DFT results

Formula; Symmetry; System; Method; Remark; Result
process CoOCl₂(g) + e⁻ → CoOCl(g) + Cl⁺(g) + 2e⁻; -; -; B2GP-PLYP-D3(BJ)//ωB97X-D3(BJ); "not checked against measurements; the double hybrid and the other functionals disagree"; 0 K thermochemical threshold energy 13.69 eV
H interstitial in amorphous Ga₂O₃; -; 180-atom supercell, sample 6; HSE06 + transition-state theory with r2SCAN prefactors; "a learned potential made the glass; the activation energy is too high, to judge by measurements"; "log10 diffusion coefficient (cm²/s) of the defect with charge +1 at T = 100 °C -23.2; log10 diffusion coefficient (cm²/s) of the defect with charge +1 at T = 200 °C -18.7; log10 diffusion coefficient (cm²/s) of the defect with charge +1 at T = 300 °C -15.8; log10 diffusion coefficient (cm²/s) of the defect with charge +1 at T = 400 °C -13.7"
4H-SiC; -; Ta_C center, 2a site, CN = 4 (Si), d_avg = 1.89 Å; DFT-HSE06; "spin-orbit coupling matters here, and is left out; less sure for a partly filled d or f shell; the host's gap may be too narrow"; "charge-state transition level (+2/+3) referenced to the VBM 0.40 eV; charge-state transition level (+2/+3) under the CBM 2.74 eV; charge-state transition level (+1/+2) referenced to the VBM 1.28 eV; charge-state transition level (+1/+2) under the CBM 1.86 eV; charge-state transition level (0/+1) referenced to the VBM 2.43 eV; charge-state transition level (0/+1) under the CBM 0.71 eV"
formation of Ir(SiH₂Cl)Cl₂(CO)₂ from IrCl(CO)₂ and SiH₂Cl₂ by gas-phase oxidative addition; -; -; ωB97M-V//ωB97X-D3(BJ); this method missed its lab check on activation energies; H(TS) − H(separated reactants) at 298 K on the singlet (S = 0) surface -37.9 kJ/mol
amorphous In-Ga-Zn-O (In:Ga:Zn = 5:1:6); -; "O atom (bonded to 3 In and 1 Zn; 3.32 Å from the defect) at interstitial H (charge -1; as H on metal; nearest metals Zn at 1.7 Å, Zn at 1.8 Å, In at 2.6 Å, In at 2.9 Å and Ga at 3.0 Å)"; DFT-r2SCAN; "such values missed their lab check; a learned potential made the glass; usually not the lowest form at this charge"; "C_Q(¹⁷O) -2.54 MHz; asymmetry parameter of the nuclear quadrupole interaction 0.73"
α-quartz SiO₂; P3₂21, trigonal; Pt_Si center, net spin moment: 1 μB for charge +1, 2 μB for charge 0; HISS; "the spin is unsure; this method missed its lab check"; "charge-state transition level (0/+1) referenced to the VBM 1.80 eV; charge-state transition level (0/+1) under the CBM 7.18 eV"
amorphous InGaZnO₄ with 6.9 OH groups per square nanometer; -; "reaction O-Mg(C5H5)* + H2O → O-Mg(OH)* + CpH (co-reactant's ligand exchange; following O-H* + MgCp2 → O-Mg(C5H5)* + CpH; the grafted Mg is bonded to one O and one OH of the surface), periodic surface cell, 1.16 nm²"; transition-state theory on HSE06-D3(BJ)//r2SCAN+rVV10; "r2SCAN+rVV10 missed its lab check on barriers; one patch of a glass that a learned potential made; the products lie above the transition state"; "log rate (base 10, s⁻¹ per free site) with the gas at 1 Torr as the initial state, at 200 °C 4.3; log rate (base 10, s⁻¹ per free site) with the gas at 1 Torr as the initial state, at 300 °C 3.9; log rate (base 10, s⁻¹ per free site) with the gas at 1 Torr as the initial state, at 400 °C 3.6; base-10 logarithm of the rate constant (s⁻¹) at 100 °C, with the adsorbed state as the initial state 4.6; base-10 logarithm of the rate constant (s⁻¹) at 200 °C, with the adsorbed state as the initial state 6.4; base-10 logarithm of the rate constant (s⁻¹) at 300 °C, with the adsorbed state as the initial state 7.6"
the reaction chain-C6* → CCCCC* + C* on Al-terminated θ-CuAl2(001); -; chain-C6: a chain of bare carbon atoms; r2SCAN+rVV10//rev-vdW-DF2; "the same calculation in rev-vdW-DF2 missed its lab check; the surface itself rearranges"; forward activation barrier from the adsorbed reactant 1.59 eV
C* adlayer on a tetragonal MoSi₂(110) slab (Mo/Si termination); -; cell cross-section 1.25 nm^2; rev-vdW-DF2; "not checked against measurements; lies above a mixture of thinner and denser layers in rev-vdW-DF2"; E_form per adsorbate (mean, 4.8 nm⁻², reference states CH₄(g), H₂(g)) 1.99 eV
non-defect O atom near the interface of a-In₃GaZn₂O₈ with an a-HfO₂ overlayer; -; 6.4 Å into the amorphous In3GaZn2O8 from interface 1, total charge +1, reaction: O-H → H on another O, sought towards the channel's middle; DFT-r2SCAN; "one path at one site in one model; may include a change elsewhere in the stack; not checked against measurements"; "energy barrier from the initial state to the transition state 0.32 eV; reverse barrier 0.04 eV; energy difference between final and initial states, E_f − E_i 0.28 eV"
4H-SiC (P63mc) doped with nitrogen to 1.0×10²¹ cm⁻³ (2.08% of the carbon sites); -; neutral impurity under periodic boundary conditions, cubic-like (k) site surrounded by 4 Si, site-symmetry group 3m, cell held at the undoped r2SCAN lattice, without spin-orbit coupling; LAK on r2SCAN geometries; "the same calculation in HSE06 missed its lab check; another form is close in energy, and other methods may prefer it"; "Fermi energy E_F above the valence-band maximum (VBM) 3.295 eV; optical effective mass of the conduction electrons 0.436 m_e; ħω_p 1.79 eV"
transformation of surface-bound MoO(NH₂)Cl₂ into surface-bound MoO(HCl)(NH)Cl on the Mo/N-terminated (001) facet of β-phase Mo₂N; -; -; r2SCAN+rVV10//rev-vdW-DF2; the same calculation in rev-vdW-DF2 missed its lab check; forward activation barrier from the adsorbed reactant 2.95 eV
splitting of chemisorbed SiBr₂Cl into adsorbed SiBrCl and a bromine adatom on Si-terminated C54-type TiSi₂(111); -; -; harmonic transition-state theory on rev-vdW-DF2; this method missed its lab check on barriers; "log₁₀ of the forward rate constant k_f (s⁻¹) at 200 °C 11.2; log₁₀ of the forward rate constant k_f (s⁻¹) at 300 °C 11.4; log₁₀ of the forward rate constant k_f (s⁻¹) at 400 °C 11.6; common logarithm of the rate constant of the back reaction in s⁻¹ per site, at 300 °C and unit coverages 10.6"
bare W(110); -; Cl atom (bonded to 3 W of the surface) of the adsorbed product of the step MoOCl4 → MoOCl3* + Cl*, coverage 0.88 per nm²; PBEsol ΔSCF on r2SCAN+rVV10 geometries; "not checked against measurements; not fully relaxed in its magnetic state; the product may have lower forms"; Cl 2p3/2 BE shift (after adding the work function of the surface without adsorbates, reference: Cl attached to Mo in MoOCl₄ vapor) -1.27 eV
SiH₂F₂* dissociation to SiHF₂* + H* at the (110) surface of molybdenum; -; -; rev-vdW-DF2; "this method missed its lab check; it probably has a faster way to split"; "forward activation barrier from the adsorbed reactant 0.02 eV; apparent activation energy relative to the gas-phase reactant -2.07 eV"
Ta(CH₃)(NH₃)Cl₂* on the N-terminated ε-TaN(101̄1) surface; -; -; rev-vdW-DF2; some starts fell apart, so it may be short-lived; d_Ta–N of the adsorbed species 2.31 angstrom
the gas-phase reaction BiH2Br → BiH2 + Br; -; -; ωB97M(2)//PBE0-D3(BJ); not checked against measurements; bond dissociation enthalpy, ΔH_298 248.7 kJ/mol
zinc-blende GeSi; -; Nb_Ge center, ordered configuration, -1 charge state, 2 unpaired spins; DFT-PBEsol; from a small supercell, whose images affect the defect strongly; isotropic on-site force constant of Nb 13.5 eV/Å²
a Ge dangling bond (backed by three Ge) near the interface of SiO2 on Ge(001); -; 1.1 Å into the Ge from interface 2, total charge 0, reaction: Ge• + H2 → Ge-H + H; DFT-r2SCAN; "one path at one site in one model; the end was held apart, and is no minimum; not checked against measurements"; energy difference between final and initial states, E_f − E_i 1.53 eV
AbA/BaB/AcA/CaC-stacked 4-layer MoSe₂; -; stacking notation starts at the bottom, capitals mark anions; optB86b-vdW; not checked against measurements; "interlayer spacing between layers 1 and 2 from the bottom (nearest atomic planes) 3.173 angstrom; interlayer spacing between layers 2 and 3 from the bottom (nearest atomic planes) 3.168 angstrom; interlayer spacing between layers 3 and 4 from the bottom (nearest atomic planes) 3.172 angstrom"
cubic Sc₂O₃; -; Al_Sc center, charge-state-specific ground-state geometry; DD-r2SCAN; "the supercell may bias an open shell's anisotropy; not checked against measurements"; "lowest principal value of the defect elastic dipole, q = +1, Fermi energy at the valence-band maximum (expansion positive) -9.1 eV; middle principal elastic dipole moment at charge +1, Fermi level at VBM (sign convention: positive expands the crystal) -7.6 eV; largest principal elastic dipole component, q = +1, Fermi level referenced to and set at the VBM (positive sign for lattice dilation) -5.0 eV"
an extra Al atom in borosilicate glass with four B to 15 Si; -; mean over cells' lowest sites; DD-PBE0 on r2SCAN geometries; "not checked against measurements; the glass is a bond-switching model"; "charge-state transition level (+1/+3) referenced to the VBM 4.27 eV; charge-state transition level (0/+1) referenced to the VBM 6.77 eV"
Al6 Re1; Cmcm, orthorhombic; r²SCAN meta-GGA geometry, axes labelled c, a, b from longest to shortest; r2SCAN with spin–orbit coupling; -; "(ρ₀λ)_a, constant mean free path 47.9 ×10⁻¹⁶ Ω m²; product of bulk resistivity and electron mean free path for current along b, with constant mean free path 27.0 ×10⁻¹⁶ Ω m²; resistivity–mean free path product for transport along c, constant-λ approximation 22.4 ×10⁻¹⁶ Ω m²; ρ_0λ from the directionally averaged conductivity in the constant-mean-free-path approximation 29.2 ×10⁻¹⁶ Ω m²"
tetragonal (P42/nmc) Hf₀.₅Zr₀.₅O₂:Ga with Ga at a cation-site fraction of 6.25% and compensating V_O at an O-site fraction of 1.56%; -; Hf₁₅Zr₁₅Ga₂O₆₃ SQS supercell, one configuration, matched to the polar phase's (111) plane at -2% biaxial strain, own lowest-energy orientation; DFT-r2SCAN; "not checked against measurements; the tetragonal cell is distorted, and is tetragonal only on average; the cell is held, and may deform if free"; mean optical dielectric constant 4.74
amorphous oxide of In and Zn in the atomic ratio 1:3; -; O vacancy (charge +1); DFT-r2SCAN; "not checked against measurements; a learned potential made the glass; such forms are almost never the stable ones; most sites may ionize in a larger cell; some sites ionize in HSE06"; "rms width of the whole ESR spectrum from In, Ga and H hyperfine splittings (mean of 16 sites) 136.6 mT; minimum standard deviation of the full EPR spectrum due to In, Ga and H hyperfine coupling among 16 sites 12.7 mT; rms width of the whole ESR spectrum from In, Ga and H hyperfine splittings (largest of 16 sites) 410.9 mT; standard deviation (1σ) across 16 sites of the overall rms ESR linewidth from In, Ga and H hyperfine coupling 145.1 mT"
additional molybdenum atom in the amorphous TiO₂ matrix; -; charge q = +3, average of all cells; PBEsol on r2SCAN geometries; "not checked against measurements; a learned potential made the glass; a lower path may be missing; charge or spin leaves the guest in some cells; an electronic state is unsure"; barrier to diffuse 10 Å from its lowest-energy site 2.88 eV
gas-phase dissociative electron attachment e⁻ + SiH3(OtBu) → SiH2(OtBu)⁻ + H; -; -; CCSD(T)//ωB97X-D3(BJ); not checked against measurements; 0 K thermochemical threshold energy 2.67 eV
the reaction Co(iPr-amd)* → Co* + iPr-amd* on Co(0001); -; iPr-amd: N,N'-diisopropylacetamidinate; optB88-vdW//rev-vdW-DF2; this method puts whole depositions too far uphill; energy change of the surface reaction, each species adsorbed on its own 0.12 eV
amorphous Al₂O₃ surface bearing 7.2 OH groups per nm²; -; "reaction [CH3O3S]* + Mo(CO)6 → [CH3O3S]Mo(CO)5* + CO at a full inhibitor layer of methanesulfonic acid (bound by MeSO3H + OH* → CH3SO3* + H2O; 3.6 per nm²), simulation cell cross-section 1.11 nm²"; r2SCAN+rVV10; "not checked against measurements; one patch of a glass that a learned potential made; the slab has a lower form"; "transition-state energy referenced to the reactants at infinite separation 0.93 eV; reaction barrier from the adsorbed state 1.44 eV; ΔE_r for forming the adsorbed products from the non-interacting reactants 0.45 eV; ΔE_rxn (separated reactants → separated products) 0.65 eV"
amorphous In-Ga-Zn-O (In:Ga:Zn = 3:1:1); -; "O atom (bonded to 2 In and 1 Ga; 3.27 Å from the defect) at interstitial H (charge -1; as a hydroxyl; nearest metals Ga at 2.5 Å, In at 2.7 Å, In at 3.0 Å, In at 3.0 Å and In at 3.3 Å)"; DFT-r2SCAN; "such values missed their lab check; a learned potential made the glass; it may ionize in a larger cell; metals trap two of the electrons, and in HSE06 such forms are almost never as stable as charge +1; includes a lasting rearrangement of the glass"; "C_Q(¹⁷O) -3.30 MHz; asymmetry parameter of the nuclear quadrupole interaction 0.69"
gas-phase dissociative ionization e⁻ + Ni(EtCp)(OH) → Ni(OH) + EtCp⁺ + 2 e⁻; -; -; PBE0-D3(BJ)//ωB97X-D3(BJ); "not checked against measurements; a ground state's spin is unsure"; 0 K thermochemical threshold energy 11.25 eV
otherwise H-covered Ge(001) with a (2×1) reconstruction; -; reaction Br* + H* → HBr(g) (recombinative desorption) at neighbouring atoms of two dimers in one row (Ge-Br and Ge-H), periodic surface cell, 2.56 nm²; HSE06-D3(BJ)//r2SCAN+rVV10 with a ωB97M-V cluster correction; not checked against measurements; overall reaction energy, products separated 2.65 eV